With a switching path (energies and Berry phases in r2SCAN), we obtain for rhombohedral BiFeO3 (R3c) an ideal polarisation reversal field of 11.9 MV/cm.
Calculations on Li3YF6 (R3) with a switching path (energies and Berry phases in r2SCAN) yield an ideal polarisation reversal field of 37.8 MV/cm.
Calculations on Na3MoO3F3 (R3) with a switching path (energies and Berry phases in r2SCAN) yield an ideal polarisation reversal field of 114.0 MV/cm.
With a switching path (energies and Berry phases in r2SCAN), we obtain for BiSbAsF9 (C2, #5) an ideal polarisation reversal field of 30.1 MV/cm.
Calculations on MoO3·H2O (P2_1, #4) with a switching path (energies and Berry phases in r2SCAN+D4) yield an ideal polarisation reversal field of 16.7 MV/cm.
Calculations on KH2AsO4 (Fdd2, #43) with a switching path (energies and Berry phases in r2SCAN+rVV10) yield an ideal polarisation reversal field of 27.3 MV/cm.
With a switching path (energies and Berry phases in r2SCAN), we obtain for CsAcGeSe4 (P21) an ideal polarisation reversal field of 3.2 MV/cm.
Calculations on GeF2 (Pnma, #62) with a symmetry test for polarity (on r2SCAN's structure) yield an ideal polarisation reversal field of 0.0 MV/cm.
Calculations on AlO(OH) (R3m, #160) with a switching path (energies and Berry phases in r2SCAN+rVV10) yield an ideal polarisation reversal field of 7.2 MV/cm.
With a switching path (energies and Berry phases in r2SCAN), we obtain for BiGaO3 (Cm, #8) an ideal polarisation reversal field of 30.7 MV/cm.
Calculations on Sr3Sn2GeTe6 (Pm, #6) with a switching path yield an ideal polarisation reversal field of 3.8 MV/cm.
Calculations on NaMgBi (P4/nmm) with a symmetry test for polarity (on r2SCAN+rVV10's structure) yield an ideal polarisation reversal field of 0.0 MV/cm, an ideal polarisation-reversal field divided by the depolarising field P/ε0 of 0.0 % and a ratio of the polar well depth to the switching barrier of 0.0 %.
With a switching path (energies and Berry phases in r2SCAN+rVV10), we obtain for Rb6ZnS4 (P6_3mc, #186) an ideal polarisation reversal field of 322.6 MV/cm.
With a switching path (energies and Berry phases in r2SCAN+rVV10), we obtain for CsLaGeTe4 (P2_1, #4) an ideal polarisation reversal field of 8.7 MV/cm.
Calculations on MgTiO2(OH)2 (Pm) with a switching path (energies and Berry phases in r2SCAN) yield an ideal polarisation reversal field of 32.8 MV/cm.
With a switching path (energies and Berry phases in r2SCAN), we obtain for Ag2HgI4 (Pmn21) an ideal polarisation reversal field of 52.5 MV/cm.
Calculations on Sb2As2Se5I2 (C2, #5) with a switching path (energies and Berry phases in r2SCAN+rVV10) yield an ideal polarisation reversal field of 6.1 MV/cm.
With a switching path (energies and Berry phases in r2SCAN+D4), we obtain for WOBr4 (I4, #79) an ideal polarisation reversal field of 3.4 MV/cm.
With a switching path (energies and Berry phases in r2SCAN+rVV10), we obtain for KOH·H2O (Cm, #8) an ideal polarisation reversal field of 64.2 MV/cm.
With a switching path (energies and Berry phases in r2SCAN+rVV10), we obtain for H2O (Pca2_1, #29) an ideal polarisation reversal field of 55.0 MV/cm.
Calculations on CdSnF4 (Aem2, #39) with a switching path (energies and Berry phases in r2SCAN) yield an ideal polarisation reversal field of 17.3 MV/cm.
With a symmetry test for polarity (on r2SCAN's structure), we obtain for Cs2YF5 (P4/mmm, #123) an ideal polarisation reversal field of 0.0 MV/cm.
Calculations on K2C2O4·H2O (C2/c, #15) with a symmetry test for polarity (on r2SCAN+rVV10's structure) yield an ideal polarisation reversal field of 0.0 MV/cm.
With a switching path (energies and Berry phases in r2SCAN), we obtain for Ba2Nb2O7 (Cmc21) an ideal polarisation reversal field of 1.5 MV/cm.
Calculations on TmAg2AsS4 (P2) with a switching path (energies and Berry phases in r2SCAN+rVV10) yield an ideal polarisation reversal field of 12.3 MV/cm.
With a symmetry test for polarity (on r2SCAN's structure), we obtain for LiUSiO5 (Pnma, #62) an ideal polarisation reversal field of 0.0 MV/cm.
Calculations on Sn3F8 (P2_1/c, #14) with a switching path yield an ideal polarisation reversal field of 0.0 MV/cm.
Calculations on HoBi2O4I (P4/mmm, #123) with a symmetry test for polarity (on r2SCAN's structure) yield an ideal polarisation reversal field of 0.0 MV/cm.
Calculations on Nb4O9I2 (Imm2, #44) with a switching path (energies and Berry phases in r2SCAN+rVV10) yield an ideal polarisation reversal field of 3.5 MV/cm.
Calculations on α-PbO (P4/nmm, #129) with a symmetry test for polarity (on r2SCAN+rVV10's structure) yield an ideal polarisation reversal field of 0.0 MV/cm.